Ge₂SSe (P4/mmm)
functional: SevenNet-l3i5 (machine-learned potential)
elastic stiffness constant C44: 21.89 GPa

Al₇Te₁₀ (R32), under biaxial strain of +0.5% in the (101̄0) plane
functional: HSE06@PBE
computed minimum direct band gap: 2.212 eV

NbP (P6₃/mmc), starting prototype: wurtzite
functional: GGA-PBEsol
heat of formation: -0.58 eV atom⁻¹

V₄GeSi₇ (C2)
functional: PET-OMat-S (machine-learned potential)
remark: without LO-TO splitting
ω_max(Γ): 460 cm⁻¹